Relaxed structures from a DFT study of cyclo[CCHCHCHCH] adsorbed on Al-terminated γ-TiAl(110) precovered with 15.3 Al per nm²

They can include metastable forms and reference structures, such as a clean host or a free molecule. Learned potentials proposed many of the starting structures, and made any amorphous part.

A slab (Al69C5H4Ti36), relaxed in rev-vdW-DF2 with the first 48 atoms held:
114
Lattice="12.1905 0 0 -4.0635 11.2331 0 0 0 27.5" pbc="T T F"
Al 0 1.404 6
Al 4.064 1.404 6
Al 8.127 1.404 6
Al 0 4.212 6
Al 4.064 4.212 6
Al 8.127 4.212 6
Al 0 7.021 6
Al 4.064 7.021 6
Al 8.127 7.021 6
Al 0 9.829 6
Al 4.064 9.829 6
Al 8.127 9.829 6
Ti 2.032 0 7.404
Ti 6.095 0 7.404
Ti 10.159 0 7.404
Ti 2.032 2.808 7.404
Ti 6.095 2.808 7.404
Ti 10.159 2.808 7.404
Ti -2.032 5.617 7.404
Ti 2.032 5.617 7.404
Ti 6.095 5.617 7.404
Ti -2.032 8.425 7.404
Ti 2.032 8.425 7.404
Ti 6.095 8.425 7.404
Al 0 1.404 8.808
Al 4.064 1.404 8.808
Al 8.127 1.404 8.808
Al 0 4.212 8.808
Al 4.064 4.212 8.808
Al 8.127 4.212 8.808
Al 0 7.021 8.808
Al 4.064 7.021 8.808
Al 8.127 7.021 8.808
Al 0 9.829 8.808
Al 4.064 9.829 8.808
Al 8.127 9.829 8.808
Ti 2.032 0 10.212
Ti 6.095 0 10.212
Ti 10.159 0 10.212
Ti 2.032 2.808 10.212
Ti 6.095 2.808 10.212
Ti 10.159 2.808 10.212
Ti -2.032 5.617 10.212
Ti 2.032 5.617 10.212
Ti 6.095 5.617 10.212
Ti -2.032 8.425 10.212
Ti 2.032 8.425 10.212
Ti 6.095 8.425 10.212
Al -0.008 1.412 11.609
Al 4.076 1.404 11.613
Al 8.124 1.399 11.623
Al -0.002 4.216 11.616
Al 4.069 4.215 11.622
Al 8.125 4.214 11.623
Al 0.001 7.02 11.622
Al 4.067 7.011 11.624
Al 8.122 7.024 11.626
Al 0.007 9.824 11.618
Al 4.065 9.818 11.618
Al 8.119 9.835 11.613
Ti 2.038 0.017 12.953
Ti 10.118 0.008 13.015
Ti 2.034 2.81 12.999
Ti 6.114 2.806 13.003
Ti 10.138 2.814 13.01
Ti 2.042 5.607 13.022
Ti 6.101 5.609 13.035
Ti 10.146 5.62 13.007
Ti -2.054 8.433 13.004
Ti 2.048 8.401 13.005
Ti 6.099 8.411 13.021
Ti 2.064 11.214 13.024
Al 8.122 9.875 14.349
Al -0.004 1.438 14.363
Al 4.09 1.412 14.379
Al 8.109 1.414 14.448
Al -0.002 4.231 14.394
Al 4.071 4.203 14.425
Al -0.013 7.021 14.393
Al 4.074 7.009 14.433
Al 8.138 7.018 14.429
Al -0.015 9.83 14.392
Al 4.081 9.793 14.392
Al 8.125 4.218 14.466
Al 2.062 0.105 15.734
Al 10.155 0.152 15.817
Al 6.075 2.811 15.841
Al 2.038 2.887 15.83
Al 10.175 2.923 15.845
Al -2.02 5.668 15.845
Al 1.996 8.408 15.789
Al 6.177 8.377 15.825
Al 6.084 0.024 15.855
Al 2.031 5.632 15.893
Al 6.097 5.582 15.876
Al -2.089 8.439 15.861
Al 8.177 10.082 17.166
Al 4.053 1.381 17.3
Al 0.005 1.538 17.296
Al 4.07 4.103 17.338
Al -0.004 4.278 17.31
Al -0.046 7.062 17.295
Al -0.073 9.846 17.275
Al 4.111 6.763 17.384
Al 4.172 10.052 17.404
C 4.143 8.254 18.714
H 6.344 8.652 18.941
H 1.988 8.864 18.946
C 5.321 8.993 19.095
C 3.041 9.105 19.088
C 3.531 10.33 19.614
C 4.956 10.256 19.62
H 5.639 11.037 19.949
H 2.928 11.172 19.948

A slab (Al69C5H4Ti36), relaxed in rev-vdW-DF2 with the first 48 atoms held:
114
Lattice="12.1905 0 0 -4.0635 11.2331 0 0 0 27.5" pbc="T T F"
Al 0 1.404 6
Al 4.064 1.404 6
Al 8.127 1.404 6
Al 0 4.212 6
Al 4.064 4.212 6
Al 8.127 4.212 6
Al 0 7.021 6
Al 4.064 7.021 6
Al 8.127 7.021 6
Al 0 9.829 6
Al 4.064 9.829 6
Al 8.127 9.829 6
Ti 2.032 0 7.404
Ti 6.095 0 7.404
Ti 10.159 0 7.404
Ti 2.032 2.808 7.404
Ti 6.095 2.808 7.404
Ti 10.159 2.808 7.404
Ti -2.032 5.617 7.404
Ti 2.032 5.617 7.404
Ti 6.095 5.617 7.404
Ti -2.032 8.425 7.404
Ti 2.032 8.425 7.404
Ti 6.095 8.425 7.404
Al 0 1.404 8.808
Al 4.064 1.404 8.808
Al 8.127 1.404 8.808
Al 0 4.212 8.808
Al 4.064 4.212 8.808
Al 8.127 4.212 8.808
Al 0 7.021 8.808
Al 4.064 7.021 8.808
Al 8.127 7.021 8.808
Al 0 9.829 8.808
Al 4.064 9.829 8.808
Al 8.127 9.829 8.808
Ti 2.032 0 10.212
Ti 6.095 0 10.212
Ti 10.159 0 10.212
Ti 2.032 2.808 10.212
Ti 6.095 2.808 10.212
Ti 10.159 2.808 10.212
Ti -2.032 5.617 10.212
Ti 2.032 5.617 10.212
Ti 6.095 5.617 10.212
Ti -2.032 8.425 10.212
Ti 2.032 8.425 10.212
Ti 6.095 8.425 10.212
Al -0.001 1.402 11.62
Al 4.061 1.399 11.614
Al 8.13 1.397 11.619
Al -0.004 4.21 11.608
Al 4.066 4.208 11.611
Al 8.133 4.211 11.612
Al -0.01 7.027 11.617
Al 4.074 7.02 11.617
Al 8.127 7.035 11.629
Al -0.007 9.828 11.623
Al 4.072 9.819 11.624
Al 8.122 9.833 11.637
Ti 2.037 0.014 13.031
Ti 10.131 0.009 13.023
Ti 2.022 2.809 13
Ti 6.114 2.808 12.97
Ti 10.152 2.8 13
Ti 2.025 5.609 12.973
Ti 6.12 5.611 12.991
Ti 10.147 5.613 12.99
Ti 2.047 8.405 12.982
Ti 2.039 11.22 13.01
Ti -2.059 8.432 13.052
Ti 6.107 8.427 13.077
Al 4.083 1.426 14.335
Al 0.003 1.423 14.4
Al 8.114 1.418 14.428
Al 0 4.216 14.384
Al 4.057 4.215 14.371
Al 8.144 4.224 14.429
Al -0.019 7.002 14.382
Al 4.077 6.996 14.385
Al 0.006 9.812 14.366
Al 8.12 9.884 14.431
Al 8.135 7.023 14.452
Al 4.066 9.821 14.461
Al 6.094 2.911 15.744
Al 6.057 0.024 15.774
Al 10.166 2.883 15.834
Al -2.011 5.643 15.824
Al 2.029 5.56 15.797
Al 6.077 5.7 15.796
Al 2.049 8.318 15.76
Al 2.137 0.049 15.913
Al 10.089 0.11 15.865
Al 2.04 2.822 15.874
Al -2.095 8.411 15.956
Al 6.164 8.446 15.975
Al -0.035 1.505 17.314
Al 4.322 1.535 17.324
Al -0.006 4.234 17.295
Al 4.085 4.252 17.252
Al -0.019 6.967 17.255
Al 4.081 6.95 17.282
Al 0.162 9.697 17.257
Al 8.108 10.061 17.273
Al 4.009 9.64 17.355
H 7.296 1.569 18.503
C 2.825 10.622 18.629
C 6.62 0.76 18.783
C 1.654 9.937 19.141
C 5.278 0.963 19.282
H 1.591 8.863 19.324
C 0.68 10.877 19.536
H 4.949 1.846 19.833
H -0.254 10.665 20.057

A slab (Al69C5H4Ti36), relaxed in rev-vdW-DF2 with the first 48 atoms held:
114
Lattice="12.1905 0 0 -4.0635 11.2331 0 0 0 27.5" pbc="T T F"
Al 0 1.404 6
Al 4.064 1.404 6
Al 8.127 1.404 6
Al 0 4.212 6
Al 4.064 4.212 6
Al 8.127 4.212 6
Al 0 7.021 6
Al 4.064 7.021 6
Al 8.127 7.021 6
Al 0 9.829 6
Al 4.064 9.829 6
Al 8.127 9.829 6
Ti 2.032 0 7.404
Ti 6.095 0 7.404
Ti 10.159 0 7.404
Ti 2.032 2.808 7.404
Ti 6.095 2.808 7.404
Ti 10.159 2.808 7.404
Ti -2.032 5.617 7.404
Ti 2.032 5.617 7.404
Ti 6.095 5.617 7.404
Ti -2.032 8.425 7.404
Ti 2.032 8.425 7.404
Ti 6.095 8.425 7.404
Al 0 1.404 8.808
Al 4.064 1.404 8.808
Al 8.127 1.404 8.808
Al 0 4.212 8.808
Al 4.064 4.212 8.808
Al 8.127 4.212 8.808
Al 0 7.021 8.808
Al 4.064 7.021 8.808
Al 8.127 7.021 8.808
Al 0 9.829 8.808
Al 4.064 9.829 8.808
Al 8.127 9.829 8.808
Ti 2.032 0 10.212
Ti 6.095 0 10.212
Ti 10.159 0 10.212
Ti 2.032 2.808 10.212
Ti 6.095 2.808 10.212
Ti 10.159 2.808 10.212
Ti -2.032 5.617 10.212
Ti 2.032 5.617 10.212
Ti 6.095 5.617 10.212
Ti -2.032 8.425 10.212
Ti 2.032 8.425 10.212
Ti 6.095 8.425 10.212
Al 0.001 1.412 11.614
Al 4.071 1.407 11.619
Al 8.12 1.402 11.623
Al -0.002 4.214 11.613
Al 4.067 4.206 11.617
Al 8.125 4.212 11.62
Al -0.008 7.023 11.619
Al 4.064 7.015 11.611
Al 8.135 7.027 11.621
Al -0.001 9.828 11.629
Al 4.061 9.82 11.612
Al 8.129 9.835 11.615
Ti 2.044 0.018 12.984
Ti 10.132 0.015 12.988
Ti 2.045 2.81 13.016
Ti 6.099 2.808 13.022
Ti 10.145 2.812 13.009
Ti 2.027 5.612 12.991
Ti 6.109 5.616 13.006
Ti 10.153 5.619 12.998
Ti -2.044 8.441 13.039
Ti 2.019 8.406 12.994
Ti 6.122 8.413 12.988
Ti 2.041 11.221 13.015
Al -0.01 1.416 14.377
Al 4.085 1.396 14.407
Al 8.115 1.397 14.429
Al 0.003 4.215 14.395
Al 4.065 4.199 14.412
Al -0.02 7.007 14.409
Al 4.072 7 14.373
Al 8.15 7.018 14.431
Al 4.088 9.779 14.353
Al 8.099 9.866 14.364
Al 8.129 4.207 14.46
Al 0 9.827 14.461
Al 2.025 0.014 15.76
Al 10.091 0.022 15.831
Al 10.171 2.808 15.824
Al 2.041 5.549 15.814
Al 6.081 5.536 15.821
Al 10.168 5.582 15.828
Al 2.023 8.334 15.807
Al 6.168 8.319 15.833
Al 2.09 11.195 15.831
Al 2.036 2.804 15.873
Al 6.099 2.772 15.872
Al -2.08 8.402 15.936
Al 4.111 9.613 17.18
Al 8.092 9.957 17.205
Al -0.058 1.418 17.286
Al 4.095 1.563 17.322
Al -0.004 4.145 17.304
Al 4.071 4.247 17.306
Al -0.012 6.841 17.287
Al 4.098 6.939 17.3
Al 0.064 9.46 17.733
C 4.122 0.141 18.713
H 2.255 10.978 19.03
H -2.112 10.895 19.097
C -1.065 10.661 19.287
C 1.224 10.705 19.253
C -0.594 9.632 20.137
C 0.821 9.659 20.116
H 1.485 8.963 20.625
H -1.215 8.91 20.664

A slab (Al69C5H4Ti36), relaxed in rev-vdW-DF2 with the first 48 atoms held:
114
Lattice="12.1905 0 0 -4.0635 11.2331 0 0 0 27.5" pbc="T T F"
Al 0 1.404 6
Al 4.064 1.404 6
Al 8.127 1.404 6
Al 0 4.212 6
Al 4.064 4.212 6
Al 8.127 4.212 6
Al 0 7.021 6
Al 4.064 7.021 6
Al 8.127 7.021 6
Al 0 9.829 6
Al 4.064 9.829 6
Al 8.127 9.829 6
Ti 2.032 0 7.404
Ti 6.095 0 7.404
Ti 10.159 0 7.404
Ti 2.032 2.808 7.404
Ti 6.095 2.808 7.404
Ti 10.159 2.808 7.404
Ti -2.032 5.617 7.404
Ti 2.032 5.617 7.404
Ti 6.095 5.617 7.404
Ti -2.032 8.425 7.404
Ti 2.032 8.425 7.404
Ti 6.095 8.425 7.404
Al 0 1.404 8.808
Al 4.064 1.404 8.808
Al 8.127 1.404 8.808
Al 0 4.212 8.808
Al 4.064 4.212 8.808
Al 8.127 4.212 8.808
Al 0 7.021 8.808
Al 4.064 7.021 8.808
Al 8.127 7.021 8.808
Al 0 9.829 8.808
Al 4.064 9.829 8.808
Al 8.127 9.829 8.808
Ti 2.032 0 10.212
Ti 6.095 0 10.212
Ti 10.159 0 10.212
Ti 2.032 2.808 10.212
Ti 6.095 2.808 10.212
Ti 10.159 2.808 10.212
Ti -2.032 5.617 10.212
Ti 2.032 5.617 10.212
Ti 6.095 5.617 10.212
Ti -2.032 8.425 10.212
Ti 2.032 8.425 10.212
Ti 6.095 8.425 10.212
Al 0.006 1.408 11.616
Al 4.061 1.395 11.624
Al 8.121 1.402 11.617
Al 0.001 4.219 11.614
Al 4.061 4.212 11.614
Al 8.13 4.212 11.614
Al -0.005 7.033 11.63
Al 4.059 7.019 11.614
Al 8.136 7.026 11.621
Al -0.003 9.828 11.645
Al 4.06 9.819 11.608
Al 8.133 9.837 11.623
Ti 2.016 0.002 13.048
Ti 10.156 0.023 12.968
Ti 2.034 2.811 12.99
Ti 6.098 2.803 12.989
Ti 10.152 2.822 13.002
Ti 2.021 5.617 13.001
Ti 6.118 5.607 12.984
Ti 10.15 5.625 13
Ti 6.106 8.412 12.993
Ti 2.052 11.222 13.036
Ti -2.063 8.441 13.055
Ti 2.042 8.419 13.053
Al 4.071 6.98 14.333
Al 4.112 9.824 14.321
Al 0.01 1.446 14.395
Al 4.06 1.402 14.395
Al 8.105 1.415 14.404
Al 0.015 4.234 14.392
Al 4.054 4.194 14.386
Al 8.133 4.208 14.438
Al -0.013 7.023 14.413
Al 8.144 7.01 14.436
Al 0.001 9.824 14.479
Al 8.07 9.846 14.464
Al 10.129 0.159 15.73
Al 6.102 8.279 15.75
Al 6.07 2.733 15.825
Al 2.032 2.802 15.827
Al 10.188 2.946 15.82
Al 6.096 5.486 15.784
Al -2.015 5.691 15.848
Al 2.002 0.038 15.915
Al 2.035 5.569 15.858
Al 2.06 8.335 15.924
Al -2.108 8.452 15.928
Al 2.095 11.199 15.908
Al 4.224 9.694 17.088
Al 4.08 1.373 17.306
Al -0.03 1.565 17.308
Al 4.07 4.139 17.279
Al -0.002 4.276 17.322
Al 4.287 6.858 17.327
Al -0.027 7.034 17.327
Al -0.02 9.825 17.354
Al 7.901 10.148 17.385
C 6.644 9.191 18.619
H 7.287 7.071 18.718
C 6.52 7.824 18.907
C 5.365 9.791 19.005
H 5.206 10.861 19.173
C 5.2 7.524 19.398
C 4.509 8.769 19.508
H 4.904 6.614 19.921
H 3.526 8.917 19.957

A slab (Al69C5H4Ti36), relaxed in rev-vdW-DF2 with the first 48 atoms held:
114
Lattice="12.1905 0 0 -4.0635 11.2331 0 0 0 27.5" pbc="T T F"
Al 0 1.404 6
Al 4.064 1.404 6
Al 8.127 1.404 6
Al 0 4.212 6
Al 4.064 4.212 6
Al 8.127 4.212 6
Al 0 7.021 6
Al 4.064 7.021 6
Al 8.127 7.021 6
Al 0 9.829 6
Al 4.064 9.829 6
Al 8.127 9.829 6
Ti 2.032 0 7.404
Ti 6.095 0 7.404
Ti 10.159 0 7.404
Ti 2.032 2.808 7.404
Ti 6.095 2.808 7.404
Ti 10.159 2.808 7.404
Ti -2.032 5.617 7.404
Ti 2.032 5.617 7.404
Ti 6.095 5.617 7.404
Ti -2.032 8.425 7.404
Ti 2.032 8.425 7.404
Ti 6.095 8.425 7.404
Al 0 1.404 8.808
Al 4.064 1.404 8.808
Al 8.127 1.404 8.808
Al 0 4.212 8.808
Al 4.064 4.212 8.808
Al 8.127 4.212 8.808
Al 0 7.021 8.808
Al 4.064 7.021 8.808
Al 8.127 7.021 8.808
Al 0 9.829 8.808
Al 4.064 9.829 8.808
Al 8.127 9.829 8.808
Ti 2.032 0 10.212
Ti 6.095 0 10.212
Ti 10.159 0 10.212
Ti 2.032 2.808 10.212
Ti 6.095 2.808 10.212
Ti 10.159 2.808 10.212
Ti -2.032 5.617 10.212
Ti 2.032 5.617 10.212
Ti 6.095 5.617 10.212
Ti -2.032 8.425 10.212
Ti 2.032 8.425 10.212
Ti 6.095 8.425 10.212
Al -0.007 1.402 11.614
Al 4.074 1.397 11.618
Al 8.126 1.388 11.627
Al 0.001 4.215 11.613
Al 4.065 4.216 11.61
Al 8.124 4.215 11.609
Al 0.004 7.022 11.618
Al 4.058 7.021 11.624
Al 8.125 7.027 11.617
Al 0.006 9.832 11.623
Al 4.061 9.823 11.636
Al 8.123 9.838 11.619
Ti 2.029 0.013 12.998
Ti 2.039 2.808 12.986
Ti 6.111 2.814 12.981
Ti 10.138 2.811 12.985
Ti 2.029 5.614 13.021
Ti 6.107 5.626 12.999
Ti 10.148 5.614 12.974
Ti -2.041 8.434 13.001
Ti 2.005 8.409 13.039
Ti 6.119 8.415 13.018
Ti 2.053 11.22 13.064
Ti 6.079 11.228 13.053
Al -0.032 1.435 14.376
Al 4.114 1.448 14.383
Al 8.131 1.406 14.444
Al -0.005 4.216 14.385
Al 4.079 4.225 14.377
Al 8.122 4.209 14.426
Al -0.03 7.011 14.39
Al 4.06 7.014 14.411
Al 8.146 7.009 14.428
Al -0.008 9.839 14.398
Al 4.072 9.783 14.413
Al 8.126 9.851 14.403
Al 2.043 0.267 15.726
Al 6.092 2.841 15.813
Al 10.18 2.752 15.799
Al 2.046 2.969 15.796
Al 6.097 5.59 15.829
Al 10.169 5.551 15.766
Al -2.019 8.424 15.764
Al 2.03 5.665 15.901
Al 6.174 8.348 15.865
Al 1.922 8.443 15.891
Al 6.17 0.084 15.975
Al 6.058 11.213 15.96
Al -0.201 10.161 17.226
Al -0.016 1.47 17.282
Al 4.094 1.582 17.271
Al -0.016 4.123 17.283
Al 4.084 4.268 17.285
Al 4.113 6.986 17.314
Al 4.087 9.66 17.257
Al 8.476 10.059 17.321
Al -0.128 6.746 17.368
H 9.117 6.994 18.529
C -1.063 7.914 18.681
C -2.451 7.838 18.828
C -0.686 9.258 19.131
C -2.975 9.096 19.312
H 0.309 9.514 19.517
C -1.865 9.95 19.542
H 8.234 9.238 19.777
H -1.904 10.944 19.985

A slab (Al69Ti36), relaxed in rev-vdW-DF2 with the first 48 atoms held:
105
Lattice="12.1905 0 0 -4.0635 11.2331 0 0 0 27.5" pbc="T T F"
Al 0 1.404 6
Al 4.064 1.404 6
Al 8.127 1.404 6
Al 0 4.212 6
Al 4.064 4.212 6
Al 8.127 4.212 6
Al 0 7.021 6
Al 4.064 7.021 6
Al 8.127 7.021 6
Al 0 9.829 6
Al 4.064 9.829 6
Al 8.127 9.829 6
Ti 2.032 0 7.404
Ti 6.095 0 7.404
Ti 10.159 0 7.404
Ti 2.032 2.808 7.404
Ti 6.095 2.808 7.404
Ti 10.159 2.808 7.404
Ti -2.032 5.617 7.404
Ti 2.032 5.617 7.404
Ti 6.095 5.617 7.404
Ti -2.032 8.425 7.404
Ti 2.032 8.425 7.404
Ti 6.095 8.425 7.404
Al 0 1.404 8.808
Al 4.064 1.404 8.808
Al 8.127 1.404 8.808
Al 0 4.212 8.808
Al 4.064 4.212 8.808
Al 8.127 4.212 8.808
Al 0 7.021 8.808
Al 4.064 7.021 8.808
Al 8.127 7.021 8.808
Al 0 9.829 8.808
Al 4.064 9.829 8.808
Al 8.127 9.829 8.808
Ti 2.032 0 10.212
Ti 6.095 0 10.212
Ti 10.159 0 10.212
Ti 2.032 2.808 10.212
Ti 6.095 2.808 10.212
Ti 10.159 2.808 10.212
Ti -2.032 5.617 10.212
Ti 2.032 5.617 10.212
Ti 6.095 5.617 10.212
Ti -2.032 8.425 10.212
Ti 2.032 8.425 10.212
Ti 6.095 8.425 10.212
Al -0.005 1.412 11.613
Al 4.071 1.403 11.618
Al 8.124 1.399 11.624
Al -0.004 4.215 11.613
Al 4.067 4.21 11.613
Al 8.127 4.212 11.621
Al -0.007 7.022 11.618
Al 4.068 7.013 11.613
Al 8.13 7.025 11.624
Al 0 9.829 11.624
Al 4.066 9.822 11.619
Al 8.124 9.836 11.619
Ti 2.033 0.022 12.984
Ti 10.134 0.016 13.011
Ti 2.033 2.812 12.995
Ti 6.107 2.807 13.003
Ti 10.144 2.815 13.009
Ti 2.03 5.612 12.996
Ti 6.111 5.61 13.009
Ti 10.147 5.618 13.004
Ti -2.052 8.438 13.026
Ti 2.031 8.403 12.984
Ti 6.12 8.409 13.01
Ti 2.052 11.22 13.028
Al -0.012 1.429 14.38
Al 4.084 1.411 14.388
Al 8.112 1.41 14.441
Al 0.002 4.228 14.396
Al 4.061 4.199 14.396
Al -0.02 7.016 14.388
Al 4.075 6.996 14.379
Al 8.141 7.018 14.442
Al 0 9.83 14.429
Al 4.086 9.785 14.391
Al 8.104 9.873 14.391
Al 8.126 4.214 14.468
Al 2.052 0.063 15.791
Al 2.036 2.839 15.845
Al 6.069 2.781 15.845
Al 10.175 2.873 15.836
Al -2.007 5.648 15.846
Al 2.027 5.593 15.847
Al 6.077 5.558 15.836
Al 2.011 8.369 15.789
Al 10.081 0.074 15.873
Al -2.078 8.435 15.896
Al 6.168 8.361 15.867
Al 2.079 11.228 15.902
Al 4.075 9.615 17.238
Al 8.112 10.054 17.236
Al 4.072 1.392 17.307
Al -0.03 1.513 17.307
Al 4.065 4.178 17.312
Al -0.003 4.256 17.312
Al 4.091 6.927 17.304
Al -0.011 7.042 17.307
Al 0 9.832 17.327
